DFT results

formula  space group  system  theory  result
GdPdSn  P6̄2m  in the GdPdAl lattice  PBEsol+SOC  net magnetization 2.36 μ_B/atom
C4Cl6Ge2O4Ru  P21/c  at 4 GPa  rVV10  calculated energy band gap 2.85 eV